When AgAuCuSbTe4 (P222) (constrained to the AgAuCuVTe4 lattice) is calculated with PBEsol, the density of states within about 0.2 eV of the Fermi energy is 0.714 states/eV per atom.
When CSiTi2 (P4/mmm) (uniaxially strained by +0.5% along [100]) is calculated with LDA, the density of states within about 0.2 eV of the Fermi energy is 0.207 states/eV per atom, the Fermi velocity averaged over the Fermi surface is 3.311 10⁵ m/s, the energy difference ΔE with respect to the unstrained lattice is 0.227 meV/atom and the uniaxial tensile stress (negative in compression) is 1.131 GPa.
We ran MS1 on BaO6Sb2 (P4/mmm) (-2% isotropic strain within the (001) plane) and found that its density of states within about 0.2 eV of the Fermi energy is 0.197 states/eV per atom, its energy difference ΔE with respect to the unstrained lattice is 12.52 meV/atom and its mean in-plane stress σ∥ (positive = tensile) is -7.016 GPa.
We ran WC on CaInLa2 (P4/mmm) and found that its density of states within about 0.2 eV of the Fermi energy is 1.419 states/eV per atom and its Fermi velocity averaged over the Fermi surface is 2.516 10⁵ m/s.
When CO3Zr4 (P2/m) (constrained to the Zr4CN3 lattice) is calculated with r²SCAN, the density of states within about 0.2 eV of the Fermi energy is 0.339 states/eV per atom.
We ran LDA on VCu (P21/m) and found that its density of states within about 0.2 eV of the Fermi energy is 0.912 states/eV per atom.
We ran PBEsol on Hf3WC4 (Pm-3m) and found that its density of states within about 0.2 eV of the Fermi energy is 0.296 states/eV per atom, its Voigt–Reuss–Hill shear modulus is 202.0 GPa, its E_Hill is 490.6 GPa, its C11 is 605.3 GPa, its C12 is 127.2 GPa and its C44 is 180.4 GPa.
We ran N12 on Cu8Ru (I4/mmm) (P = 12 GPa) and found that its density of states within about 0.2 eV of the Fermi energy is 0.609 states/eV per atom.
We ran LAK on Hf2Pb (Cmcm) and found that its density of states within about 0.2 eV of the Fermi energy is 0.740 states/eV per atom.
We ran HSE06 on OSc6 (P-31m) (P = 1.5 GPa) and found that its density of states within about 0.2 eV of the Fermi energy is 1.059 states/eV per atom.
When OSSb (I4/mmm) (uniaxially strained by -2% along [110]) is calculated with r²SCAN+D3(BJ)-ATM+SOC, the density of states within about 0.2 eV of the Fermi energy is 0.054 states/eV per atom, the energy difference ΔE with respect to the unstrained lattice is 4.610 meV/atom and the uniaxial tensile stress (negative in compression) is -4.287 GPa.
When YZrAs2 (R-3m) (on the lattice of YZrP2) is calculated with TM, the density of states within about 0.2 eV of the Fermi energy is 0.383 states/eV per atom and the Fermi velocity averaged over the Fermi surface is 6.327 10⁵ m/s.
When MoN4TiZr2 (P3m1) (constrained to the TiNb2MoN4 lattice) is calculated with vdW-DF-cx, the density of states within about 0.2 eV of the Fermi energy is 0.681 states/eV per atom, the electron spin polarization in an energy window around EF is 1.97 % and the max. atomic spin moment ms is 0.161 μB.
When D022 Pt3V is calculated with optB88-vdW, the density of states within about 0.2 eV of the Fermi energy is 0.934 states/eV per atom, the Fermi velocity averaged over the Fermi surface is 3.096 10⁵ m/s, the electron spin polarization in an energy window around EF is 30.34 % and the max. atomic spin moment ms is 0.658 μB. As measured, Pt3V (phase not stated) has an ordered moment of 1 μB (for V, 1.7 K, atomically ordered).
When Ag3Au (P63/mmc) is calculated with r²SCAN, the density of states within about 0.2 eV of the Fermi energy is 0.274 states/eV per atom.
We ran PBEsol on AgMgO6Se2 (C2/m) and found that its density of states within about 0.2 eV of the Fermi energy is 0.237 states/eV per atom.
When HfNb5 (C2/m) (uniaxially strained by -1.5% along [100]) is calculated with PBEsol, the density of states within about 0.2 eV of the Fermi energy is 1.499 states/eV per atom, the energy difference ΔE with respect to the unstrained lattice is 0.696 meV/atom and the uniaxial tensile stress (negative in compression) is -1.036 GPa.
We ran WC on AuMgZr2 (P4mm) and found that its density of states within about 0.2 eV of the Fermi energy is 0.639 states/eV per atom and its Fermi velocity averaged over the Fermi surface is 3.784 10⁵ m/s.
We ran HSE06 on Ru3TaTiW (P3m1) and found that its density of states within about 0.2 eV of the Fermi energy is 0.913 states/eV per atom.
When GeHf2Sb3 (P-4m2) is calculated with r²SCAN, the density of states within about 0.2 eV of the Fermi energy is 0.335 states/eV per atom, the direction-averaged Drude plasma frequency is 3.567 eV, the ab-plane unscreened plasma frequency is 4.130 eV, the direction-averaged ρλ is 25.08 10⁻¹⁶ Ω m² and the basal-plane resistivity scaling figure of merit (ρ0λ) is 19.59 10⁻¹⁶ Ω m².
When L12 Cu3Pd is calculated with HSE06, the density of states within about 0.2 eV of the Fermi energy is 0.278 states/eV per atom and the Fermi velocity averaged over the Fermi surface is 9.323 10⁵ m/s.
When AgAuC2Ir2Lu4 (I4/mmm) is calculated with HISS, the density of states within about 0.2 eV of the Fermi energy is 0.202 states/eV per atom.
We ran HSE06 on Hg4SSe2Te (P2/m) (remark: doubtful) and found that its density of states within about 0.2 eV of the Fermi energy is 0.390 states/eV per atom.
When L10 AuCu (uniaxially strained by +2% along [110]) is calculated with PBEsol, the density of states within about 0.2 eV of the Fermi energy is 0.302 states/eV per atom, the Fermi velocity averaged over the Fermi surface is 9.370 10⁵ m/s, the energy difference ΔE with respect to the unstrained lattice is 1.238 meV/atom and the uniaxial tensile stress (negative in compression) is 1.578 GPa.
We ran TM on full-Heusler Pd2ScSn and found that its density of states within about 0.2 eV of the Fermi energy is 0.462 states/eV per atom and its Fermi velocity averaged over the Fermi surface is 5.067 10⁵ m/s.
When As3In5NSb (R3m) (P = 2 GPa) is calculated with HSE06, the density of states within about 0.2 eV of the Fermi energy is 0.071 states/eV per atom.
We ran r²SCAN on As2Lu3S (P-3m1) and found that its density of states within about 0.2 eV of the Fermi energy is 0.229 states/eV per atom, its direction-averaged Drude plasma frequency is 4.539 eV, its ab-plane unscreened plasma frequency is 4.666 eV, its c-axis Drude plasma frequency is 4.272 eV, its direction-averaged ρλ is 21.02 10⁻¹⁶ Ω m² and its basal-plane resistivity scaling figure of merit (ρ0λ) is 19.92 10⁻¹⁶ Ω m².
When C15 TaV2 (Fd-3m) (+1.6% biaxial strain in the (111) plane, other dimensions held) is calculated with SCAN+rVV10, the density of states within about 0.2 eV of the Fermi energy is 1.544 states/eV per atom, the energy difference ΔE with respect to the unstrained lattice is 10.23 meV/atom and the mean in-plane stress σ∥ (positive = tensile) is 7.451 GPa.
When SrCaCo4Ge4 (Cmmm) is calculated with PBEsol+SOC, the density of states within about 0.2 eV of the Fermi energy is 0.479 states/eV per atom.
When ordered Sn0.25Ge0.75 (R3m) (+1% isotropic strain within the (0001) plane) is calculated with HSE06, the density of states within about 0.2 eV of the Fermi energy is 0.023 states/eV per atom.
When AlInLaSn (Pmmm) is calculated with r²SCAN+SOC (remark: doubtful), the density of states within about 0.2 eV of the Fermi energy is 0.572 states/eV per atom and the Fermi velocity averaged over the Fermi surface is 5.858 10⁵ m/s.
When AlCa3O (Pm-3m) (uniaxially strained by -1% along [110]) is calculated with AM05, the density of states within about 0.2 eV of the Fermi energy is 0.701 states/eV per atom.